r2SCAN with HSE06 band edges run on C (Fd-3m), interstitial Cr (remark: a lower state may be missing; such peaks were too low in GaN) finished: emission peak if radiative (hole capture at charge -1) = 3.66 eV
r2SCAN run on monoclinic HfO2 (P21/c), As on Hf's site, charge +1, atom: O with 1 As at 1.81 Å and 2 Hf at 2.13 to 2.20 Å, 1.8 Å from the defect finished: Bader charge of O (ground state) = -1.24 e, change in the Bader charge of O (from the perfect crystal) = 0.05 e
transition-state theory on ωB97M-V//r2SCAN+rVV10 run on methylated amorphous SiO2 (a model of SiOCH), with 2.8 Si-CH3 and 1.4 OH per nm², reaction Ru(dmbd)(CO)3 → Ru(dmbd)(CO)2* + CO (Ru(dmbd)(CO)3 = tricarbonyl(2,3-dimethylbutadiene)ruthenium) at a full inhibitor layer of acetic acid (bound by AcOH + OH* → C2H3O2* + H2O; 0.7 per nm²), 1.45 nm² cell, gas at 10 Pa (remark: not checked against measurements; an unconfirmed saddle; one patch of a glass that a learned potential made; the slab may have a lower form; with estimated vibrations) finished: Arrhenius activation energy of the reaction from the adsorbed state (250 °C) = 1.49 eV, log10 of the rate constant of the reaction from the adsorbed state in s⁻¹ (250 °C) = -1.4, log10 of the reverse rate constant in s⁻¹ (250 °C) = 9.9, log10 of the reaction probability per collision (250 °C) = -14.4
r2SCAN run on nitrogen substituting for oxygen in amorphous indium gallium oxide with In:Ga = 1:1, charge +1, as N bonded to an O, with O bonded to Ga at 2.06 Å, In at 2.12 Å, and N bonded to Ga at 1.89 Å, Ga at 1.96 Å, In at 2.20 Å (remark: a learned potential made the glass) finished: O-N bond length = 1.475 Å, highest harmonic wavenumber of the defect's atoms, with the host held = 897 cm-1, Bader charge of that O = -0.90 e, Bader charge of that N = -0.90 e
r2SCAN run on Mo substituting for Si at the coincidence interface of tetragonal MoSi2(110) with N-terminated wurtzite AlN(000-1), 4:9 surface-cell coincidence at 0.1° rotation, AlN strained by -2.8% and -3.1%, one antisite atom per 0.71 nm² (remark: not checked against measurements; an idealized interface, with no sites tried inside the AlN) finished: segregation energy from a substitutional site in bulk MoSi2 (negative if bound) (most stable site) = -3.65 eV
rev-vdW-DF2//r2SCAN+rVV10 run on H-terminated Si(001)-(2×1), reaction H* + H* → H2(g) (recombinative desorption) with one atom from each of two neighbouring top atoms that aren't dimerised (SiH-H and GeH-H), 2.36 nm² surface cell (remark: r2SCAN+rVV10 missed its lab check on barriers; a lower path may exist) finished: activation barrier = 2.23 eV, reverse barrier (from the adsorbed products) = 2.25 eV
RPBE + harmonic transition-state theory on rescaled r2SCAN geometries and vibrations run on one additional H atom incorporated in an amorphous Ti42Si8N50 matrix, without quantum tunnelling, averaged across cells (remark: not checked against measurements; the glass itself settled at a site, which makes this unsure; for H in metallic glasses such barriers are mostly above the measured ones; a learned potential made the glass; may be off by several orders of magnitude) finished: log10 of the diffusivity in m²/s (25 °C) = -34.5, log10 of the diffusivity in m²/s (100 °C) = -28.8, log10 of the diffusivity in m²/s (400 °C) = -18.7
PBEsol run on pseudomorphic Nb on Mg(0001) (remark: the same calculation in r2SCAN+rVV10 missed its lab check on wetting) finished: energy per atom to add monolayer 1 from the unstrained bulk metal (negative if it wets) = 1.90 eV, energy per atom to add monolayer 2 from the unstrained bulk metal = -0.31 eV, energy per atom to add monolayer 3 from the unstrained bulk metal = 0.23 eV, change in surface energy from the first monolayer, against the bulk metal = 3.48 J/m², energy per atom to bury the first monolayer under the substrate's top layer = -0.76 eV
HSE06 on r2SCAN geometries run on am-InGaZnO4, In atom (bonded to 6 O; 3.92 Å from the defect) at an O vacancy holding two H (charge +2; as one H on metal and a hydroxyl; the missing O was bonded to 2 Ga and 1 Zn; nearest metals Ga at 1.8 Å, Ga at 1.9 Å, Zn at 2.5 Å, Zn at 3.9 Å and Ga at 3.9 Å) (remark: such values missed their lab check, which had only other elements; a learned potential made the glass) finished: quadrupole coupling C_Q of ¹¹⁵In = -275 MHz
r2SCAN run on alpha-aluminum(III) oxide, palladium substituting for aluminum (PdAl), total spin moment of 1 μB in the -2 charge state and 0 μB in the -3 charge state (remark: such barriers missed their lab check, and real ones can be far lower) finished: classical capture barrier from the configuration-coordinate curves (electron capture at charge -2) = 0.03 eV, Marcus capture barrier (electron capture at charge -2) = 0.01 eV
a collision-limit estimate on CCSD(T)//PBE0-D3(BJ) run on the gas-phase reaction BMe2(acac) → BMe2 + acac, acac: acetylacetonato (remark: not checked against measurements) finished: log10 of an upper bound on the high-pressure rate constant in s⁻¹ (200 °C) = -38.7, log10 of an upper bound on the high-pressure rate constant in s⁻¹ (300 °C) = -28.2, log10 of an upper bound on the high-pressure rate constant in s⁻¹ (400 °C) = -20.8
transition-state theory on ωB97M-V//r2SCAN+rVV10 run on NH2/NH-terminated amorphous Si3N4 (4.3 NH2/nm², 4.3 NH/nm²), (dimethylamino)dimethyl(3,3,3-trifluoropropyl)silane adsorbed, in-plane cell area 1.16 nm², pressure of the gas 10 Pa (remark: not checked against measurements; one patch of a glass that a learned potential made; the slab has a lower form) finished: log10 of the equilibrium fractional coverage by the intact molecule, ignoring reactions (250 °C) = -6.3
transition-state theory on optB88-vdW//r2SCAN+rVV10 run on bare Mo(110), MoCl5 adsorbed on a full inhibitor layer of diethyl sulfide (bound by Et2S → C2H5S* + C2H5*; 2.6 per nm²), 1.54 nm² cell (remark: not checked against measurements; the inhibitors move aside, over an unknown barrier; with estimated vibrations) finished: Arrhenius activation energy of molecular desorption (400 °C) = 4.18 eV, log10 of the rate constant of molecular desorption in s⁻¹ (250 °C) = -22.3, log10 of the rate constant of molecular desorption in s⁻¹ (400 °C) = -13.3, log10 of the rate constant of molecular desorption in s⁻¹ (550 °C) = -7.6
RPBE//r2SCAN+rVV10 run on H-covered Si0.5Ge0.5(001)-(2×1) under −2.0% epitaxial strain, commensurate with Si, reaction PH3(g) + H* → PH2* + H2(g) (exchange with a surface group; the two bonds swap partners) at a surface Si atom, 2.36 nm² surface cell (remark: not checked against measurements; one random arrangement of the alloy) finished: adsorption energy before reaction (negative if bound) = 0.20 eV, reaction energy (from the separated reactants to the separated products) = -0.07 eV, reaction energy (from the separated reactants to the adsorbed products, before desorption) = -0.05 eV, desorption energy of the gaseous product = -0.01 eV
r2SCAN+rVV10 run on clean (100) surface of TiN, reaction imidazole → C3H3N2* + H* (by C-H scission, with the H going to the surface's N), 1.16 nm² supercell (remark: this method missed its lab check on barriers; its electronic state is in doubt) finished: activation barrier (from the adsorbed state) = 1.14 eV, transition-state energy (relative to the separated reactants) = 0.00 eV
PBEsol run on manganese at the coincidence-lattice interface between Mo(110) and bcc Ta(110), 1 solute per 0.63 nm², 9:8 surface unit cell match, twist angle 19.5°, Ta strain 1.1% and 1.1% (remark: the same calculation in r2SCAN missed its lab check; an idealized interface, with no sites tried inside the Ta; an atom of the conductor has entered the other material) finished: Rice-Wang change in the work of separation per solute atom (negative if embrittling) (solute on the Ta fracture surface) = -0.10 eV